- In2Cu2Hf2Se5S [Pm], under uniaxial strain of -3% in the [100] direction: HSE06 theoretical E_g^dir 0.931 eV
- Tl2MgBr2Cl2 [I4/mmm]: LDA hole effective mass m_h* harmonically averaged over directions 0.678 mₑ
- HfIr5Al4 [P4/mmm], +2.25% strain along [001], no Poisson relaxation: LDA electronic density of states near the Fermi level (within about 0.2 eV) 0.228 states/eV per atom
- Ca2CeAgS4 [P2/m]: MACE-MPA-0 (machine-learned potential) V/N 23.1 A^3/atom
- Cd5OTe4 [I-4m2], at 1.5 GPa: PBEsol theoretical E_g^dir 0.516 eV
- MgCo2Cd [P4/mmm]: mBEEF (remark: not the ground state) electronic density of states near the Fermi level (within about 0.2 eV) 0.453 states/eV per atom, mean Fermi speed 5.118 10⁵ m/s, spin polarization near the Fermi level -27.75 %, maximum spin magnetic moment on a single atom 1.731 μ_B
- InBPSb [P3m1], under uniaxial strain of -3.6% in the [1-100] direction: rSCAN theoretical bandgap 0.00 eV
- Re2Co3Zn [P-3m1]: SevenNet-0 (machine-learned potential) (remark: doubtful: this method may have relaxed the cell to another structure than the given one) min. optical phonon freq. at Γ (imag. as negative) 37.76 cm^-1